Computed values

formula  space group  system  theory  remark  result
CoPt4  I4/mmm  -  DFT-PBEsol  -  wavenumber of the lowest-lying optical phonon at the Brillouin zone centre (negative if imaginary) 70.40 cm-1
Ir3Al  I4/mcm  +2% biaxial strain in the (001) plane  DFT (LDA)  -  electronic DOS in a window of about ±0.2 eV centered on the Fermi energy 0.859 states/eV per atom
FrRb2TaTe4  I-42m  -  PET-MAD-S 1.6 (machine-learned potential)  -  wavenumber of the lowest-lying optical phonon at the Brillouin zone centre (negative if imaginary) 27.67 cm-1
Ti3Ru  P4/mmm  -  DFT-HSE06  doubtful: it includes the strain energy of another functional's geometry  enthalpy of formation -0.45 eV per atom